Computed values

YMg4Ag2 (Cmmm) by r²SCAN → volume 22.2 Å3/atom
Fr2LiCrF6 (P-3m1) by r²SCAN+U → effective density of states in the valence band at 300 K 1.5e+21 per cm³, E(VB) − E(VB−1) in the spin channel of the valence-band maximum 0.00 eV, depth of the opposite-spin valence-band top below the VBM 2.23 eV
ZrCuP (I4/mmm) by r²SCAN → ⟨ε_2^inter⟩ (800–2500 nm) 21
SrPd2B2C (I4/mmm) by r²SCAN → Sr 4d projected DOS at the Fermi level (states/eV per Sr atom) 0.24, Pd 4d projected DOS at the Fermi level (states/eV per Pd atom) 0.25, B 2p projected DOS at the Fermi level (states/eV per B atom) 0.21, C 2p projected DOS at the Fermi level (states/eV per C atom) 0.056
C12H7N3OS (Cc) by r²SCAN+rVV10 → stiffness matrix element C11 44.5 GPa, stiffness matrix element C12 5.4 GPa, stiffness matrix element C13 5.9 GPa, stiffness matrix element C22 18.5 GPa, stiffness matrix element C23 9.9 GPa, stiffness matrix element C33 18.5 GPa
CdFe(SO4)2 (C2/m) by HSE → calculated band gap 3.73 eV
CrU2N3 (Immm) by r²SCAN → Cr 3d electron count per atom (filled states) 4.5, centre of gravity of the occupied Cr 3d states with respect to the Fermi energy -2.55 eV, U 6d electron count per atom (filled states) 1.9, centre of gravity of the occupied U 6d states with respect to the Fermi energy -3.88 eV, U 5f electron count per atom (filled states) 2.8, centre of gravity of the occupied U 5f states with respect to the Fermi energy -1.29 eV
U2ZrS6 (C2/m) by r²SCAN+rVV10 → E_f -1.71 eV atom⁻¹
monoclinic K1.5Na0.5CrO4 by HSE → calculated band gap 4.46 eV
BaSrNiZn (R3m) by r²SCAN+rVV10 → lightness (L*) 80, colour parameter a* 3, color parameter b* 4, chroma in the CIE L*a*b* colour space 5
ordered HgTe0.5S0.5 (R3m) by r²SCAN+rVV10 → reflectivity (450 nm) 30 %, reflectivity (550 nm) 35 %, reflectivity (633 nm) 36 %, reflectivity (650 nm) 35 %
Ni8Ge2Si (C2/m) by r²SCAN → Ni 3d projected DOS at the Fermi level (states/eV per Ni atom) 0.70, Ge 4s projected DOS at the Fermi level (states/eV per Ge atom) 0.086, Ge 4p projected DOS at the Fermi level (states/eV per Ge atom) 0.29, Si 3p projected DOS at the Fermi level (states/eV per Si atom) 0.28
Mg2RhGe2 (C2/m) by r²SCAN → B_0 89 GPa
TlPuGeS3 (P21/m) by r²SCAN+rVV10 → calculated band gap 0.64 eV
Ni5CuAl2 (I4/mmm) by r²SCAN → volume dependence of the magnetic moment, ∂ln m/∂ln V 1.90, bulk modulus −V(∂P/∂V) 195 GPa
Sr2Ga3Al5 (Ibam) by r²SCAN → E_f -0.38 eV atom⁻¹